Calculated properties

Ca3Mn2O7 in Cmcm, -3.6% biaxial strain in the (001) plane, other dimensions held
functional: DFT (LDA)
largest local spin magnetic moment μ_spin: 2.700 Bohr magnetons

HfSnTe2Se2 in C2, -0.75% uniaxial strain along [100]
functional: GLLB-SC
hole conductivity effective mass (directional harmonic mean): 0.709 m_0

Co3Te4 in Fd-3m, +3% biaxial strain in the (001) plane
functional: DFT (PBE)
remark: doubtful
strain-induced change in total energy: 13.45 meV atom⁻¹

HgZnS2 in P3m1
functional: rSCAN
hole conductivity effective mass (directional harmonic mean): 0.311 m_0

SnGeSi2O8 in Pmmm, +1% biaxial strain in the (001) plane
functional: DFT (PBEsol)
me*: 0.29 m_0

NaSn3 in Pm-3m, -1.2% strain applied along the [001] axis
functional: DFT (r2SCAN)
calculated E_gap: 0.00 eV

Cd2ZnCl6 in P-3m1
functional: PET-MAD-S 1.6+D3(BJ) (machine-learned potential)
C44: 7.05 GPa
Poisson's ratio νH in the Hill approximation: 0.298

Ti2InS3 in P-3m1, same cell size and shape as Zr2InS3
functional: DFT (PBE)
average nearest-neighbor distance: 2.703 Å
mean Ti-site bond distance (CN = 6): 2.515 Å

Ba2TiO4 in I4/mmm
functional: DFT (PBE)
Voigt–Reuss–Hill shear modulus: 54.72 GPa
modulus of elasticity (Hill average): 139.1 GPa
C11: 187.2 GPa
C12: 69.14 GPa
C13: 61.46 GPa

In2PAs in P3m1
functional: B3LYP
calculated smallest valence-to-conduction band gap at the same k-point: 0.762 eV

WMo5N6 in P-3m1
functional: PET-OMAD-S (machine-learned potential)
Voigt–Reuss–Hill shear modulus: 202.1 GPa
modulus of elasticity (Hill average): 508.2 GPa
C11: 525.6 GPa
C12: 238.4 GPa
C13: 238.3 GPa
C33: 680.7 GPa

SnSi3Ge4 in Pm
functional: MACE-MPA-0 (machine-learned potential)
volume: 23.4 A^3/atom

GeSiO4 in P21, +3% uniaxial strain along [100]
functional: DFT (PBEsol)
calculated E_gap: 4.12 eV

SrCo2ZrO6 in P4/mmm
functional: SevenNet-0 (machine-learned potential)
C44: 54.43 GPa

TiMoN2 in P-6m2, +0.8% biaxial strain in the (0001) plane
functional: DFT (LDA)
volume: 9.6 A^3/atom

Mg2CaHgO4 in R3m, under 10 GPa pressure
functional: hybrid DFT (HSE06)
calculated smallest valence-to-conduction band gap at the same k-point: 2.955 eV